Computed values

Compound & Space group & Case & Theory & Remark & Result \\
\hline
tetragonal CuAl5Te8 & P-42m & - & r²SCAN+rVV10 & - & in-plane (ab) electron effective mass 0.61 m_e; electron m* (∥ c) 0.34 m_e \\
monoclinic InSCl & P21/c & - & DFT-HSE06 & - & theoretical direct gap E_g^dir 3.44 eV; theoretical band-gap energy (incl. SOC) 3.44 eV \\
monoclinic Ca2PdCu & P21/m & - & DFT-r2SCAN & - & Ca 3d projected DOS at the Fermi level (states/eV per Ca atom) 0.28; Pd 4d projected DOS at the Fermi level (states/eV per Pd atom) 0.085; Cu 3d projected DOS at the Fermi level (states/eV per Cu atom) 0.041 \\
tetragonal Tl5Te3 & I4/mcm & - & r²SCAN+rVV10 & - & electronic density of states at the Fermi level N(E_F) 0.31 per eV per atom \\
orthorhombic TiVW14 & Cmmm & - & DFT-r2SCAN & - & product of resistivity and electron mean free path along the least favourable axis 12.1 ×10⁻¹⁶ Ω m² \\
cubic TiMn & Pm-3m & - & DFT-r2SCAN & metallic, and in good metals electrons carry most of the heat & B/G 1.55; longitudinal speed of sound 5.07 km s⁻¹; transverse sound velocity 2.99 km s⁻¹; Debye velocity 3.31 km s⁻¹; Debye temperature θ_D 410 K; glass limit of κ_lat 1.1 W/m-K \\
orthorhombic Ba3Bi2F & Cmcm & - & r²SCAN+rVV10 & - & mean net atomic charge of Ba from Bader analysis 1.32 e; mean net atomic charge of Bi from Bader analysis -1.53 e; mean net atomic charge of F from Bader analysis -0.88 e \\
Ta3Ru3Pt2 & Pmmm & - & DFT-r2SCAN & metallic, and in good metals electrons carry most of the heat & B/G 2.23; longitudinal speed of sound 5.16 km s⁻¹; transverse sound velocity 2.74 km s⁻¹; Debye velocity 3.06 km s⁻¹; Debye temperature θ_D 366 K; glass limit of κ_lat 0.96 W/m-K \\
SrCaZnAsP & Cmc21 & - & DFT-r2SCAN & - & occupation n_3p per P atom 4.9; centre of gravity of the occupied P 3p states with respect to the top of the valence band -1.95 eV \\
orthorhombic AcI2Cl & Cmcm & - & DFT-HSE06 & - & theoretical band gap 4.05 eV \\
Cr5Fe & Cmmm & - & DFT-r2SCAN & - & bulk elastic modulus 118 GPa \\
tetragonal HfZr9Zn2 & P4/mmm & - & DFT-r2SCAN & - & bulk elastic modulus 96 GPa \\
tetragonal Ca2InSbN & P4/mmm & - & DFT-r2SCAN & - & occupation n_5p per Sb atom 4.4; occupied Sb 5p band centre relative to E_F -2.61 eV; occupation n_2p per N atom 4.5; occupied N 2p band centre relative to E_F -3.06 eV \\
hexagonal TiPdSb & P-62m & 121Sb Mössbauer spectrum & DFT-r2SCAN & - & average isomer shift relative to InSb 2.51 mm/s \\
NiPdPtAu & P4mm & - & DFT-r2SCAN & - & N(E_F) with SOC 0.69 per eV per atom \\
Ni5Pt7 & P-1 & - & DFT-r2SCAN & - & plasma energy ħω_p 4.30 eV; rms band velocity at the Fermi level 3.19 ×10⁵ m/s; λ × ρ_0 10.7 ×10⁻¹⁶ Ω m²; min. plasma freq. 4.01 eV; ω_p,max 4.58 eV; ρλ along the most favorable axis 9.80 ×10⁻¹⁶ Ω m² \\